First-principles data

When HfZr2NbTe8 (P-1) is calculated with r2SCAN+D3(BJ), the lattice constant a is 3.892 Å, the unit cell dimension b is 6.745 Å and the lattice parameter c is 14.06 Å.